CH$_4$-adsorbed hydroxylated m-HfO$_2$ ($\bar{1}$11) surface, 2.3 bridging and 2.3 terminal OH groups/nm², molecularly adsorbed at 0.76 per nm² by r2SCAN+rVV10 => shortest C_ads–Hf_surf bond distance 3.14 angstrom, largest change in C-H bond length on adsorption 0.006 angstrom
Hf(CH3O)(MeCp)2(CH3)(NH2) adsorbed on Hf/N-terminated HfN(100) by rev-vdW-DF2 (remark: the program warned about an electronic state; some starts fell apart, so it may be short-lived) => smallest bond length between C of the adsorbate and Hf of the surface 2.63 angstrom, smallest bond length between H of the adsorbate and Hf of the surface 2.12 angstrom, smallest bond length between O of the adsorbate and Hf of the surface 2.29 angstrom, smallest bond length between N of the adsorbate and Hf of the surface 2.35 angstrom, maximum Hf–C bond distance in the adsorbate 2.58 angstrom, longest C–C bond in the adsorbed species 1.50 angstrom